First-principles data

Li7Sn2 (space group Cmmm), neutral lithium on the tin site (next to 13 Li and 1 Sn), 36-atom simulation cell, Sn-rich chemical potentials
functional: LDA
formation enthalpy: 2.2 eV

Sc2InGaO6 (space group R3), neutral scandium vacancy (site 1 of 2), 40-atom supercell, elemental reference states
functional: r²SCAN
formation enthalpy: 14.1 eV